According to DFT-PBE, rhombohedral ScGa3B3 (scandium gallium boride) in R3m has an average DOS within approximately ±0.2 eV of the Fermi level of 0.348 states/eV per atom. According to PBEsol+SOC, an atomically thin sheet of HfSTe (lattice parameters set to MoSTe values) has an average DOS within approximately ±0.2 eV of the Fermi level of 1.059 states/eV per atom. At the DFT-r2SCAN level, orthorhombic PtNiSi2 (platinum nickel silicide) in Pmn21 (P = 12 GPa) shows an average DOS within approximately ±0.2 eV of the Fermi level of 0.242 states/eV per atom. At the DFT-PBE level, YbReMnSb2 in P3m1 (at 2 GPa) (remark: 4f moments left out) shows an average DOS within approximately ±0.2 eV of the Fermi level of 0.451 states/eV per atom, a spin polarisation near the Fermi level of 49.09 % and a maximum local spin moment of 2.479 μB. According to DFT-PBEsol, tetragonal TaTiN (tantalum titanium nitride) in P4/nmm has an average DOS within approximately ±0.2 eV of the Fermi level of 0.983 states/eV per atom. At the vdW-DF-cx level, trigonal Co2NiAl6 intermetallic in P-3m1 (lattice parameters set to Co2NiSi6 values) shows an average DOS within approximately ±0.2 eV of the Fermi level of 0.522 states/eV per atom. At the DFT-r2SCAN level, hexagonal TiMo3N4 (titanium molybdenum nitride) in P-6m2 ((11-20) plane strained biaxially by +2%) shows an average DOS within approximately ±0.2 eV of the Fermi level of 0.421 states/eV per atom, a strain-induced change in total energy of 17.65 meV atom⁻¹ and a mean in-plane stress (negative in compression) of 14.05 GPa. At the DFT (LDA) level, WC-type NbN (P = 5 GPa) shows an average DOS within approximately ±0.2 eV of the Fermi level of 0.123 states/eV per atom. As measured, Fe (Fm-3m) has a Young's modulus of 120 GPa (austenite (fcc), 1185 K, dynamic technique) and a C44 of 77 GPa (γ (fcc), single crystal, 1428 K, adiabatic, approximate). As measured, Fe (α, bcc, Im-3m) has a shear modulus of 84 GPa. According to DFT-PBE, fcc Fe in Fm-3m has an average DOS within approximately ±0.2 eV of the Fermi level of 1.469 states/eV per atom, a mean Fermi speed of 3.732 10⁵ m/s, a spin polarisation near the Fermi level of 16.95 %, a Hill shear modulus of 140.0 GPa, an aggregate Young's modulus Y (VRH) of 344.2 GPa and an elastic constant C44 of 184.7 GPa. According to DFT (LDA), Ag2In in Cm has an average DOS within approximately ±0.2 eV of the Fermi level of 0.252 states/eV per atom. At the LAK level, cubic Fe3Co intermetallic in Pm-3m shows an average DOS within approximately ±0.2 eV of the Fermi level of 0.857 states/eV per atom, a spin polarisation near the Fermi level of -69.02 % and a maximum local spin moment of 2.938 μB. At the DFT-PBEsol level, rhombohedral AgInO2 (silver indium oxide) in R-3m (P = 20 GPa) (remark: doubtful) shows an average DOS within approximately ±0.2 eV of the Fermi level of 0.091 states/eV per atom. According to revPBE, FePtNi6 in Fm-3m has an average DOS within approximately ±0.2 eV of the Fermi level of 1.155 states/eV per atom, a spin polarisation near the Fermi level of -71.38 % and a maximum local spin moment of 2.999 μB. At the DFT (LDA) level, hexagonal TiTaSi2 (titanium tantalum silicide) in P-6m2 ((010) plane strained biaxially by -1.2%) shows an average DOS within approximately ±0.2 eV of the Fermi level of 0.478 states/eV per atom and a mean Fermi speed of 5.794 10⁵ m/s. According to DFT-PBE, Zr6GaSn in P-6m2 (remark: doubtful) has an average DOS within approximately ±0.2 eV of the Fermi level of 0.652 states/eV per atom. At the revPBE level, rhombohedral SrHfP2 (strontium hafnium phosphide) in R-3m (P = 1 GPa) shows an average DOS within approximately ±0.2 eV of the Fermi level of 0.134 states/eV per atom.